Calculated properties

DFT (r2SCAN) run on Zr5B6 [No. 65] finished: net magnetization = 0.00 μB/atom
DFT (r2SCAN) run on Ca8AuZn2 [C2/m] finished: resistivity–mean free path product along the worst axis = 42.6 ×10⁻¹⁶ Ω m²
DFT (r2SCAN) run on La3Ir2 [No. 148], 193Ir Mössbauer spectrum finished: Ir quadrupole splitting = -2.58 mm/s, principal EFG component Vzz at the Ir site = -15.9 ×10²¹ V/m², EFG asymmetry (Ir) = 0.55
r2SCAN+SOC run on Sr5Ta4O15 [No. 165], hole carriers (remark: The holes are so heavy that they may hop rather than move in bands, which the calculation assumes) finished: thermoelectric power (TEP) at 600 K with doping of 1e+18 per cubic centimetre = 851 uV/K, thermoelectric power (TEP) at 600 K with doping of 1e+19 per cubic centimetre = 653 uV/K, thermoelectric power (TEP) at 600 K with doping of 1e+20 per cubic centimetre = 454 uV/K, thermoelectric power (TEP) at 600 K with doping of 1e+21 per cubic centimetre = 255 uV/K
r2SCAN+SOC run on V2PtN [No. 166] finished: Pt orbital moment for magnetization along the c axis = -0.007 μ_B
hybrid DFT (HSE06) run on PdRhO3 [Cmmm] finished: computed band gap = 0.16 eV
r2SCAN+rVV10 run on Mn3VSe4 [No. 35] finished: mean atomic volume = 24.6 Å3/atom
DFT (r2SCAN) run on Rb3OsH7 [P42/mnm] finished: principal EFG component Vzz at the Os site = -13.8 ×10²¹ V/m², EFG asymmetry (Os) = 0.48, magnitude of the Os quadrupole coupling constant = 287 MHz, position of the highest-frequency peak in the osmium NQR spectrum = 149 MHz
DFT (r2SCAN) run on VCrRu [No. 38] finished: spin-wave stiffness = 1900 meV Å², micromagnetic exchange constant = 20 pJ/m
r2SCAN with HSE06 band edges run on MgSb2O4 [No. 135], F atom occupying an O lattice site, 8h site at (0.13, 0.4, 0) finished: transition level ε(−/0) measured down from the CBM = 0.17 eV
DFT (r2SCAN) run on CoRuSn4 [No. 97] finished: ⟨q_Bader⟩(Co) = -0.20 e, ⟨q_Bader⟩(Ru) = -0.75 e, ⟨q_Bader⟩(Sn) = 0.24 e
DFT (r2SCAN) run on YPd4AuAl2 [No. 139], 197Au Mössbauer spectrum finished: Au quadrupole splitting = -2.55 mm/s, principal EFG component Vzz at the Au site = -24.1 ×10²¹ V/m², EFG asymmetry (Au) = 0.00
DFT (r2SCAN) run on Cs4Au2Te [No. 122] finished: magnitude of the Au quadrupole coupling constant = 23.6 MHz, position of the highest-frequency peak in the gold NQR spectrum = 13.2 MHz
DFT (r2SCAN) run on Fe5Al [No. 65] (remark: elastically unstable) finished: elastic stiffness C66 = -15.8 GPa
hybrid DFT (HSE06) run on NaPbB5O9 [No. 14], Pb-site vacancy finished: transition level ε(2−/−) measured from the VBM = 1.84 eV
r2SCAN+rVV10 shifted to the HSE06 gap run on Rb3FeSe4 [No. 5] finished: computed E_onset − Eg = 0.04 eV, photon energy at which the direct absorption coefficient reaches 10 μm⁻¹ = 2.19 eV, optical absorption coefficient for vertical transitions at a wavelength of 589 nm = 6.4 per μm, ideal solar cell efficiency η (thickness L = 0.5 μm, direct absorption) = 26.8 %
DFT (r2SCAN) run on BaPt4Si4 [No. 87] finished: principal EFG component Vzz at the Pt site = 28.6 ×10²¹ V/m², EFG asymmetry (Pt) = 0.10
GW (G0W0 from HSE06) run on CuSi2P3 [No. 44] finished: computed band gap = 0.52 eV
DFT (r2SCAN) run on Ni2Rh2IrPt2 [C2/m] finished: EFG asymmetry (Rh) = 0.37
HSE06+SOC run on Na2CuP [Cmcm] finished: intrinsic Seebeck coefficient along the a axis at 600 K = 127 uV/K, intrinsic Seebeck coefficient along the a axis at 900 K = -52 uV/K, intrinsic b-axis thermopower at 600 K = -426 uV/K, intrinsic b-axis thermopower at 900 K = -385 uV/K, Sc (undoped, 600 K) = -780 uV/K, Sc (undoped, 900 K) = -528 uV/K
hybrid DFT (HSE06) run on Y5Ir2O12 [C2/m], (100) surface, ending in 2 Y over 2 O, from the bulk band edges finished: surface electron affinity (EA) = 2.44 eV
r2SCAN with independent particles and G0W0's gap run on pyrite FeS2 [No. 205], r2SCAN-optimized structure finished: high-frequency dielectric constant = 14.9; vs measured: electronic permittivity = 21.32 (infrared reflectivity oscillator fit)
hybrid DFT (HSE06) run on amorphous tin-oxygen (33.3 at.% Sn and 66.7 at.% O), Mn atom occupying a Sn site (remark: this method failed its lab check; a learned potential made the glass; often metastable) finished: standard deviation of the (-1/-2) trap level above EV among sites = 0.49 eV
DFT (r2SCAN) run on CmFePO [No. 129] finished: EFG asymmetry (Fe) = 0.30, EFG asymmetry (P) = 0.39
HSE06+SOC run on Ca3Sn2O7 [Cmcm], holes finished: thermoelectric power (TEP) at 600 K with doping of 1e+18 per cubic centimetre = 729 uV/K, thermoelectric power (TEP) at 600 K with doping of 1e+19 per cubic centimetre = 530 uV/K, thermoelectric power (TEP) at 600 K with doping of 1e+20 per cubic centimetre = 334 uV/K, thermoelectric power (TEP) at 600 K with doping of 1e+21 per cubic centimetre = 158 uV/K
r2SCAN+rVV10 run on Ba2MgSnS5 [No. 36] finished: rms displacement of Sn along the a axis at 298 K = 0.089 Å, rms displacement u_rms of Sn along [010] at T = 298 K = 0.117 Å, 298 K rms displacement ⟨u_c²⟩^(1/2) of tin atoms = 0.102 Å, rms displacement of S along the a axis at 298 K = 0.114 Å, rms displacement u_rms of S along [010] at T = 298 K = 0.120 Å, 298 K rms displacement ⟨u_c²⟩^(1/2) of sulfur atoms = 0.111 Å
DFT (r2SCAN) run on La2OsAgC [P4/mmm], 189Os Mössbauer spectrum finished: eQV_zz(Os) = -65.09 mm/s, principal EFG component Vzz at the Os site = -91.4 ×10²¹ V/m², EFG asymmetry (Os) = 0.00
r2SCAN+rVV10 run on Ag2HgGeTeS3 [No. 8] finished: rms displacement of Ge along the a axis at 298 K = 0.108 Å, rms displacement u_rms of Ge along [010] at T = 298 K = 0.112 Å, 298 K rms displacement ⟨u_c²⟩^(1/2) of germanium atoms = 0.110 Å, rms displacement of Te along the a axis at 298 K = 0.128 Å, rms displacement u_rms of Te along [010] at T = 298 K = 0.173 Å, 298 K rms displacement ⟨u_c²⟩^(1/2) of tellurium atoms = 0.135 Å
DD-RSH-CAM run on Sb2SeS2 [No. 166], Se-site vacancy (remark: further charges may be stable) finished: transition level ε(0/2+) measured from the VBM = 0.71 eV, transition level ε(0/2+) measured down from the CBM = 0.05 eV
DFT (r2SCAN) run on BaPtAuAl5 [No. 44], 197Au Mössbauer spectrum finished: Au quadrupole splitting = -0.24 mm/s, principal EFG component Vzz at the Au site = -2.27 ×10²¹ V/m², EFG asymmetry (Au) = 0.29
r2SCAN+rVV10 shifted to the HSE06 gap run on RbCuIrBr6 [No. 5] finished: photon energy at which the direct absorption coefficient reaches 10 μm⁻¹ = 1.83 eV
r2SCAN with HSE06 band edges run on Hf3O3N2 [No. 63], S atom occupying a N lattice site, under the most favorable growth conditions for the defect finished: formation energy in the +1 charge state with the Fermi level at the valence band maximum = -0.41 eV